DFT (r2SCAN) gives Co1 Pt6 V1 (P4/mmm) a closest Pt–Pt contact distance of 2.72 Å, a V–Pt nearest-neighbor distance of 2.73 Å and a Co–Pt nearest-neighbor distance of 2.75 Å.
DFT (r2SCAN) predicts that Ga4 Ir2 La1 Y1 (Amm2) has a 5d-projected electron count per Ir site in the occupied bands of 8.0, a band center ε_5d − EF of occupied Ir states of -2.76 eV, a 4s-projected electron count per Ga site in the occupied bands of 1.1, a band center ε_4s − EF of occupied Ga states of -6.73 eV, a 4p-projected electron count per Ga site in the occupied bands of 2.1 and a band center ε_4p − EF of occupied Ga states of -3.18 eV.
hybrid DFT (HSE06) predicts that Ac1 Np2 Rb3 Te6 (C2/m) has a theoretical direct band gap of 2.11 eV.
DFT (r2SCAN) gives Br1 F2 K1 (R-3m) an energy offset between the first and second valence bands of 0.00 eV.
r2SCAN+U predicts that F8 Mg2 Na1 Ti1 (Cmmm) has a density-of-states mass of conduction electrons of 12 m_e, a 300 K effective density of conduction-band states NC of 9.9e+20 per cm³, a separation between the lowest conduction band and the next one of the same spin of 0.00 eV, a separation between the spin-up and spin-down conduction band minima of 0.68 eV, an effective mass of a hole (m*h) of 26 m_e and a hole density-of-states effective mass of 11 m_e.
r2SCAN+U+rVV10 predicts that Cr1 F3 In1 (P-1) has an effective mass of electrons of 1.30 m_e.
DFT (r2SCAN) predicts that Hf5Ru4In (P4/mmm) has a lightness in the CIE L*a*b* color space of 77, a CIELAB a* (+ red, − green) of 0.00, a CIELAB b* of 5 and a C* (CIELAB color) of 5.
hybrid DFT (HSE06) gives Cd3 F12 Rb4 Sr1 (Im-3m) a theoretical band gap of 5.77 eV.
DFT (r2SCAN) gives O11 Te4 Yb2 (C2/c) an average Bader volume of Yb of 11.8 Å^3, an average Bader volume of Te of 17.3 Å^3 and an average Bader volume of O of 13.6 Å^3.
r2SCAN+rVV10 gives Ga1 La3 O1 (C2/m) a ρλ figure of merit along the worst transport axis of 395 ×10⁻¹⁶ Ω m².
r2SCAN+U gives Ca6 Mn8 O23 Sr2 (Pmm2) a N_4d(EF) of Sr in states/(eV·Sr atom) of 0.003, a N_3d(EF) of Ca in states/(eV·Ca atom) of 0.003, a N_3d(EF) of Mn in states/(eV·Mn atom) of 0.20 and a N_2p(EF) of O in states/(eV·O atom) of 0.036.
DFT (r2SCAN) predicts that Ga2 Ir1 Sc8 (C2/m) has a DOS at EF with SOC of 0.45 per eV per atom.